| Compound | Symmetry | Case | Method | Calculated VBM–CBM gap [eV] |
|---|---|---|---|---|
| Ag4Cu2Ga | I4/mmm | - | HSE06 | 0.00 |
| MgZrIrAl | F-43m | lattice fixed to that of MgZrIrIn | EV93 | 0.83 |